Calculated properties

Task: estimate the HSE06 result for C4H11ClSi [Pna21, No. 33].
Answer: calculated band-gap energy 6.8 eV

Task: estimate the r2SCAN+rVV10 result for C6H15NO8 [P21].
Answer: N 2p PDOS per atom integrated over occupied states 3.9 and occupied N 2p band centre relative to the VBM -6.78 eV

Task: estimate the r2SCAN result for CaCu5-type YCu5 [P6/mmm].
Answer: ρλ along the worst axis 13.5 ×10⁻¹⁶ Ω m²

Q: What does r2SCAN + SOC give for the cesium potassium hydride CsKH4 [P1, No. 1]?
A: The valence-band spin-splitting energy is 6 meV and the conduction-band spin splitting Δc is 0.00 meV.

Task: estimate the r2SCAN+rVV10 result for C10H14B2CdCl4N2O4 [P-1, No. 2].
Answer: single-crystal elastic constant C44 21.5 GPa, single-crystal elastic constant C55 7.9 GPa, single-crystal elastic constant C66 8.7 GPa, single-crystal elastic constant C14 -2.5 GPa, single-crystal elastic constant C15 -0.7 GPa and single-crystal elastic constant C16 3.2 GPa

Task: estimate the r2SCAN result for Rh2Cu2Zn3 intermetallic [R-3m, No. 166].
Answer: DOS at the Fermi level 0.42 per eV per atom

Q: What does r2SCAN give for AuAsO3 [C2/m, No. 12]?
A: The bulk modulus B is 121 GPa.

Task: estimate the r2SCAN result for Au5Sn6 [C2/m].
Answer: plasma energy 4.70 eV, root-mean-square Fermi velocity 7.06 ×10⁵ m/s, ρ0λ product 17.2 ×10⁻¹⁶ Ω m², plasma frequency along the direction where it is lowest 4.35 eV, highest plasma frequency ωp in any direction 5.33 eV and resistivity × MFP along the best axis 14.1 ×10⁻¹⁶ Ω m²

Task: estimate the r2SCAN+U result for EuMnC2O6 [R-3, No. 148].
Answer: Mn NQCC (absolute value) 4.28 MHz, highest-frequency Mn NQR line 1.29 MHz, electric field gradient Vzz at C 2.85 ×10²¹ V/m², η of the EFG at C 0.00, electric field gradient Vzz at O 12.2 ×10²¹ V/m² and η of the EFG at O 0.95

Task: estimate the r2SCAN result for the praseodymium copper antimonide Pr3Cu3Sb4 [I-43d, No. 220].
Answer: G 51.5 GPa, E 126 GPa, Poisson ratio 0.23, density 7.76 g/cm^3, bulk modulus of elasticity 77.1 GPa and universal anisotropy index A^U 0.00

Task: estimate the r2SCAN+U result for KCrO2 [R-3m].
Answer: bulk modulus divided by modulus of rigidity 1.59, speed of sound (longitudinal) 7.47 km s⁻¹, shear-wave speed cs 4.37 km s⁻¹, average sound velocity 4.84 km s⁻¹, T_Debye 629 K and minimum lattice thermal conductivity κ_min 1.7 W/mK

Q: What does r2SCAN+rVV10 give for the potassium copper tantalum sulfide K2CuTaS4 [Fddd, No. 70]?
A: The occupied S 3p band centre relative to the VBM is -2.47 eV.